Computed values

PBEsol on r2SCAN geometries run on amorphous Cu50Ta50 with one Ta atom replaced by Cu, avg. over sites (remark: the same calculation in r2SCAN missed its lab check; a learned potential made the glass; only 2 sites gave a value; sites were chosen for an easy hop of the host's atom) finished: relative activation energy for vacancy hopping vs Ta (barrier difference less binding) = 0.27 eV
RPBE on r2SCAN geometries run on In on Ta's site in amorphous Ru50Ta50, mean over sites (remark: the same calculation in r2SCAN missed its lab check; a learned potential made the glass; only 2 sites gave a value; sites were chosen for an easy hop of the host's atom) finished: relative activation energy for vacancy hopping vs Ta (barrier difference less binding) = -0.69 eV
r2SCAN run on amorphous Ta4N5 with one Ta atom replaced by Pt, avg. over sites (remark: not checked against measurements; a learned potential made the glass; other atoms move most in some hops; some hops don't start from their lowest state; some hops differ from the host atom's; sites were chosen for an easy hop of the host's atom) finished: relative activation energy for vacancy hopping vs Ta (barrier difference less binding) = 0.36 eV
r2SCAN run on amorphous Ru50Ta50 with one Ta atom replaced by Rh, avg. over sites (remark: this method missed its lab check; a learned potential made the glass; only 2 sites gave a value; sites were chosen for an easy hop of the host's atom) finished: relative activation energy for vacancy hopping vs Ta (barrier difference less binding) = 0.58 eV
r2SCAN run on Ti on Ta's site in amorphous Cu50Ta50, mean over sites (remark: this method missed its lab check; a learned potential made the glass; only 2 sites gave a value; sites were chosen for an easy hop of the host's atom) finished: relative activation energy for vacancy hopping vs Ta (barrier difference less binding) = -0.32 eV
r2SCAN run on amorphous TaC with one Ta atom replaced by Na, avg. over sites (remark: not checked against measurements; a learned potential made the glass; some hops end in hardly any well; some hops differ from the host atom's; only 2 sites gave a value; sites were chosen for an easy hop of the host's atom) finished: relative activation energy for vacancy hopping vs Ta (barrier difference less binding) = -1.07 eV